Computed values

NiAsO4 [I4_1md, #109], (100) face, 9.3 Å film by GAM (remark: doubtful: it includes the strain energy of another functional's geometry) => surface formation energy 0.28 J m⁻²